{"formula": "GeAs₂Te₄", "sg": "#166", "case": "I_Te defect (6-fold site), 1 out of 16", "xc": "r2SCAN+rVV10", "lattice parameter a [Å]": 4.119, "cell length c [Å]": 40.48, "average distance from the dopant site to its 6 nearest neighbors [Å]": 3.115, "volume change per atom [%]": 2.023}
{"formula": "copper(II) aluminate spinel", "xc": "DFT (r2SCAN)", "mean density of states in a window of roughly ±0.4 eV centred on E_F [states/eV per atom]": 0.425, "DOS spin polarization near E_F [%]": -97.04, "maximum spin magnetic moment on a single atom [μ_B]": 0.672}
{"formula": "YNi₅B₂", "sg": "#71", "xc": "DFT (r2SCAN)", "lattice parameter a [Å]": 3.450, "unit-cell parameter b [Å]": 6.104, "cell length c [Å]": 8.371}
{"formula": "CsYSnCl₆", "sg": "#149", "xc": "r2SCAN0", "calculated largest energy gap near the Fermi level [eV]": 5.750, "calculated gap between the highest occupied and lowest unoccupied levels [eV]": 5.750}
{"formula": "TaPO₅", "sg": "#129", "case": "V_Ta⁰ defect, supercell of 28 atoms", "xc": "r2SCAN-L", "calculated largest energy gap near the Fermi level [eV]": 2.952, "calculated gap between the highest occupied and lowest unoccupied levels [eV]": 0.000}
{"formula": "wolframite-type indium orthoniobate", "case": "Sb_In defect, 1 out of 4", "xc": "B3PW91", "calculated largest energy gap near the Fermi level [eV]": 3.040, "calculated gap between the highest occupied and lowest unoccupied levels [eV]": 3.040}
{"formula": "distorted perovskite calcium hafnium sulfide(100) surface", "case": "film thickness 13.9 Å", "xc": "DFT (r2SCAN)", "calculated minimum direct band gap [eV]": 2.231}
{"formula": "AgCuHgSiSe₄", "sg": "#82", "case": "Ga_Hg defect, 1 out of 4", "xc": "PET-OMat-S (machine-learned potential)", "ΔE_sub [eV]": -0.16}
{"formula": "Mn₈Os₂SiGe", "sg": "#12", "xc": "r2SCAN+rVV10", "remark": "doubtful: it includes the strain energy of another functional's geometry", "alloy formation enthalpy from the Cmmm parent compounds Mn₄OsGe and Mn₄OsSi [meV atom⁻¹]": 2.933}
{"formula": "LiH₂OCl", "sg": "#51", "case": "Se_Cl defect, 1 out of 8", "xc": "DFT (PBEsol)", "ΔE_sub [eV]": 3.29}
{"formula": "MgCe₂Si₂", "sg": "#127", "case": "Ca_Mg defect, 1 out of 6", "xc": "DFT (PBEsol)", "mean density of states in a window of roughly ±0.4 eV centred on E_F [states/eV per atom]": 3.370, "M_tot per cell [μ_B]": 6.766, "maximum spin magnetic moment on a single atom [μ_B]": 0.509}
{"formula": "lanthanum zirconium oxide", "sg": "#227", "case": "Sc_La defect, 1 out of 8", "xc": "DFT (PBEsol)", "ΔE_sub [eV]": 0.67}
{"formula": "NbWMo₂Se₈", "sg": "#8", "case": "W_Mo⁰ defect (site 2 of 2), supercell of 24 atoms", "xc": "r2SCAN+rVV10", "mean density of states in a window of roughly ±0.4 eV centred on E_F [states/eV per atom]": 0.308}
{"formula": "sodium monophosphide(001) surface", "sg": "#19", "case": "film thickness 10.0 Å", "xc": "hybrid DFT (HSE06)", "calculated minimum direct band gap [eV]": 1.679}
{"formula": "ordered AlAs₀.₅Sb₀.₅(112̄0) surface", "sg": "#156", "case": "film thickness 6.3 Å", "xc": "vdW-DF3-opt1", "ionization energy [eV]": 5.30}
{"formula": "Ag₅BiTe₆", "sg": "#12", "xc": "DFT (r2SCAN)", "lattice parameter a [Å]": 7.314, "unit-cell parameter b [Å]": 12.58, "cell length c [Å]": 7.332}
{"formula": "PtAgCu₃", "sg": "#107", "case": "Pt_Cu⁰ defect (next to 9 Cu and 4 Pt), 25-atom supercell, referenced to the pure elements", "xc": "DFT (r2SCAN)", "defect formation enthalpy ΔH_f [eV]": -0.01}
{"formula": "Pt3NiO8", "case": "sheet", "xc": "HISS", "electron affinity χ [eV]": 6.50}
{"formula": "La₆IrO₁₂", "sg": "#148", "case": "V_O⁰ defect (next to 4 La), supercell of 38 atoms", "xc": "r2SCAN+D3(BJ)-ATM", "M_tot per cell [μ_B]": 4, "maximum spin magnetic moment on a single atom [μ_B]": 1.017}
{"formula": "HfCoAl5", "sg": "P4/mmm", "case": "neutral Co vacancy, 28-atom cell", "xc": "SCAN", "mean density of states in a window of roughly ±0.4 eV centred on E_F [states/eV per atom]": 0.357}
{"formula": "ordered LaSe₀.₈S₀.₂(110) surface", "sg": "#139", "case": "film thickness 12.0 Å", "xc": "DFT (PBEsol)", "mean density of states in a window of roughly ±0.2 eV centred on E_F [states/eV per atom]": 0.612}
{"formula": "scheelite-type lutetium vanadate", "sg": "#88", "case": "Dy_Lu defect, 1 out of 4", "xc": "DFT (r2SCAN)", "M_tot per cell [μ_B]": 5, "maximum spin magnetic moment on a single atom [μ_B]": 4.859}
{"formula": "Fe₄Pt₅Pd", "sg": "#123", "xc": "EAM (force field)", "K_0 [GPa]": 218}
{"formula": "MnGaB(110) surface", "sg": "#65", "case": "film thickness 8.3 Å", "xc": "DFT (PBEsol)", "mean density of states in a window of roughly ±0.2 eV centred on E_F [states/eV per atom]": 0.345, "DOS spin polarization near E_F [%]": 23.10, "maximum spin magnetic moment on a single atom [μ_B]": 2.307}